Computed values

Within r2SCAN, Cu1 Mg14 Y1 (P-6m2) is found to have an interband ε2 (0.5 eV) of 163, an interband ε2 (0.75 eV) of 119, an interband ε2 (1 eV) of 66, an interband ε2 (1.25 eV) of 40, an interband ε2 (1.5 eV) of 24 and an interband ε2 (2 eV) of 13.
Within r2SCAN, Ba1 In2 Zn2 (P4/nmm) is found to have a mean Bader charge (Ba) of 1.23 e, a mean Bader charge (Zn) of -0.31 e and a mean Bader charge (In) of -0.30 e.
Y2AuIn8 (P4/mmm) was studied in r2SCAN, where its formation energy equals -0.4 eV per atom.
Within r2SCAN, La1 O1 S2 V1 (C2/m) is found to have a Neel temperature of 56 K, a mean field temperature of 125 K, a Curie Weiss temperature of 125 K and a magnon bandwidth of 60 meV.
Al1 As1 Ge1 Sr2 (P2_1/m) was studied in r2SCAN+rVV10, where its elastic constant (C11) equals 60.1 GPa, its elastic constant (C12) equals 20.1 GPa, its elastic constant (C13) equals 24.4 GPa, its elastic constant (C22) equals 102 GPa, its elastic constant (C23) equals 18.5 GPa and its elastic constant (C33) equals 55.4 GPa.
ZrRuSi (P-62m) was studied in r2SCAN, where its mean Bader charge (Zr) equals 1.64 e, its mean Bader charge (Ru) equals -0.94 e and its mean Bader charge (Si) equals -0.70 e.
Zn5 Zr1 (P6/mmm) was studied in r2SCAN, where its permittivity at 633 nm (ε1) equals 5.4 and its permittivity at 633 nm (ε2) equals 24.
The Mössbauer signal from 119Sn nuclei in Ru2 Sc4 Sn5 (P2/m) was studied in r2SCAN, where its mean isomer shift against CaSnO3 or SnO2 equals 2.10 mm/s.
Within r2SCAN+rVV10, V2MoSe6 (C2/m) is found to have a quadrupole coupling size (Mo) of 5.09 MHz and a highest NQR line (Mo) of 1.47 MHz.
BaSrNiGa (R3m) was studied in r2SCAN+rVV10, where its elastic constant (C11) equals 33.0 GPa, its elastic constant (C12) equals 29.4 GPa, its elastic constant (C13) equals 7.6 GPa, its elastic constant (C33) equals 27.2 GPa, its elastic constant (C44) equals 2.9 GPa and its elastic constant (C14) equals 1.5 GPa.
La1 Zn5 (Cmmm) was studied in r2SCAN, where its interband ε2 (0.5 eV) equals 106, its interband ε2 (0.75 eV) equals 78, its interband ε2 (1 eV) equals 53, its interband ε2 (1.25 eV) equals 42, its interband ε2 (1.5 eV) equals 34 and its interband ε2 (2 eV) equals 26.
As4 La5 Se1 (Immm) was studied in r2SCAN+rVV10, where its interband ε2 (0.5 eV) equals 1.5, its interband ε2 (0.75 eV) equals 0.38, its interband ε2 (1 eV) equals 0.19, its interband ε2 (1.25 eV) equals 0.36, its interband ε2 (1.5 eV) equals 2.0 and its interband ε2 (2 eV) equals 7.5.
La1 Sr2 Zn9 (R-3m) was studied in r2SCAN, where its permittivity at 633 nm (ε1) equals -15 and its permittivity at 633 nm (ε2) equals 15.
Ba2 O7 Si2 Zn1 (C2/c) was studied in r2SCAN, where its electron mass (at 11° from c) equals 0.43 m_e, its electron mass (along b) equals 0.44 m_e and its electron mass (at 11° from the normal to the bc plane) equals 0.45 m_e.
Within r2SCAN+rVV10, Br6 Cs2 Li2 Sr1 (C2/m) is found to have a field gradient Vzz (Cs) of -1.28 ×10²¹ V/m², a field gradient's asymmetry (Cs) of 0.29, a quadrupole coupling size (Cs) of 0.106 MHz, a highest NQR line (Cs) of 0.023 MHz, a field gradient Vzz (Li) of 0.24 ×10²¹ V/m² and a field gradient's asymmetry (Li) of 0.07.
Within r2SCAN, Ge1 Mn3 Pd12 (P4/mmm) is found to have a bulk modulus of 165 GPa.
PbZr3O7 (P21/m) was studied in r2SCAN, where its mean Bader charge (Pb) equals 1.39 e, its mean Bader charge (Zr) equals 2.66 e and its mean Bader charge (O) equals -1.34 e.
Within r2SCAN+rVV10, Br6 In1 Sb1 (C2) is found to have an elastic constant (C11) of 30.3 GPa, an elastic constant (C12) of 11.5 GPa, an elastic constant (C13) of 5.6 GPa, an elastic constant (C22) of 31.0 GPa, an elastic constant (C23) of 5.8 GPa and an elastic constant (C33) of 22.0 GPa.
Within r2SCAN, La1 Ni8 P5 (Pmmn) is found to have a plasma frequency of 2.72 eV, a rms Fermi velocity of 2.55 ×10⁵ m/s, a resistivity times mean free path of 18.3 ×10⁻¹⁶ Ω m², a lowest plasma frequency of 2.13 eV, a highest plasma frequency of 3.38 eV and a resistivity times mean free path along best axis of 12.9 ×10⁻¹⁶ Ω m².
Within r2SCAN+rVV10, C20H31N8O11V3Zn2 (P1) is found to have a bulk modulus of 20 GPa.
Within r2SCAN, Pd1 Pt2 Y3 (Cmmm) is found to have a mean Bader charge (Y) of 1.72 e, a mean Bader charge (Pd) of -1.45 e and a mean Bader charge (Pt) of -1.86 e.
Ag1 Sc2 Zn1 (Fm-3m) was studied in r2SCAN, where its mean Bader charge (Sc) equals 1.51 e, its mean Bader charge (Ag) equals -1.68 e and its mean Bader charge (Zn) equals -1.34 e.
C24H22CuN4O10S2 (P-1) was studied in r2SCAN+rVV10, where its mean Bader charge (N) equals -1.34 e, its mean Bader charge (H) equals 0.23 e, its mean Bader charge (Cu) equals 1.24 e, its mean Bader charge (C) equals 0.23 e, its mean Bader charge (O) equals -1.33 e and its mean Bader charge (S) equals 3.40 e.
LiAcPt2In (I-4m2) was studied in r2SCAN, where its plasma frequency equals 4.36 eV, its rms Fermi velocity equals 6.83 ×10⁵ m/s, its resistivity times mean free path equals 18.3 ×10⁻¹⁶ Ω m², its lowest plasma frequency equals 4.13 eV, its highest plasma frequency equals 4.79 eV and its resistivity times mean free path along best axis equals 16.0 ×10⁻¹⁶ Ω m².
Bi1 Pd8 Sn2 (C2/m) was studied in r2SCAN, where its absorption of a small sphere in water (400 to 700 nm) equals 20 μm²/μm³ and its absorption of a small sphere in water (700 to 1350 nm) equals 5.6 μm²/μm³.
Sc3Co2In (P4/mmm) was studied in r2SCAN, where its interband ε2 (3 eV) equals 17 and its interband ε2 (5 eV) equals 8.9.
Within r2SCAN+U, 2H-CuCrO2 is found to have a mean Bader charge (Cu) of 0.60 e, a mean Bader charge (Cr) of 1.85 e and a mean Bader charge (O) of -1.22 e.
Within r2SCAN, La2 P1 Pd4 Pt2 (I4/mmm) is found to have an electrons per atom (filled shells, La 5d) of 2.0, a band centre from the Fermi level (filled shells, La 5d) of -3.71 eV, an electrons per atom (filled shells, La 4f) of 0.2, a band centre from the Fermi level (filled shells, La 4f) of -3.05 eV, an electrons per atom (filled shells, Pd 4d) of 9.3 and a band centre from the Fermi level (filled shells, Pd 4d) of -3.52 eV.
Cl1 O3 Tl1 U1 (P2_1/m) was studied in r2SCAN+rVV10, where its mean electron effective mass equals 24.00 electron masses.
Within r2SCAN, Sc3Ni2RuGa3 (P-62m) is found to have an interband ε2 (3 eV) of 16 and an interband ε2 (5 eV) of 7.8.
Within r2SCAN+rVV10, Br6 Mg1 Sn2 (C2/m) is found to have an electron mass (along b) of 0.35 m_e, an electron mass (at 5° from the normal to the ab plane) of 0.67 m_e and an electron mass (at 5° from a) of 1.6 m_e.
Within r2SCAN+rVV10, O1 Se1 V1 (P3m1) (remark: metallic, and in good metals electrons carry most of the heat) is found to have a bulk over shear modulus of 2.66, a longitudinal sound speed of 3.97 km/s, a transverse sound speed of 1.99 km/s, a mean sound speed of 2.23 km/s, a Debye temperature of 266 K and a minimum lattice thermal conductivity of 0.71 W/(m K).